| Crystal | Symmetry | System | Method | Remark | V/N [Å³ per atom] |
|---|---|---|---|---|---|
| MoFe4 intermetallic | Fmmm | - | EAM (force field) | - | 12.5 |
| Sr5SSe4 | I4/mmm | at 3 GPa | MACE-MPA-0 (machine-learned potential) | - | 28.8 |
| strontium iron fluoride SrFeF6 | R-3 | - | DFT-PBEsol | doubtful: two programs disagree under PBEsol | 16.6 |
| WAg5 intermetallic | R32 | - | DFT-r2SCAN | - | 16.9 |